compound  symmetry  functional  volume [Å³/atom]
Zr2TiPt3GeSi2  Imm2  DFT-PBEsol  18.2